Simulation summary

| Formula | Space group | System | Method | E_vac − EF [eV] |
|---|---|---|---|---|
| tetragonal Cu4Ge4Ta5 (101) surface | I4/m, no. 87 | 3.4 Å film | r²SCAN | 4.29 |
| tetragonal CuRh8 (100) surface | I4/mmm, no. 139 | 8.0 Å film | r²SCAN | 4.37 |
| monoclinic CuGe2Hf2 (100) surface | C2/m, no. 12 | 8.9 Å film | TASK | 3.79 |
| tetragonal BaGa2Ge2 (100) surface | I4/mmm, no. 139 | 8.9 Å film | r²SCAN+D3(BJ)-ATM | 3.83 |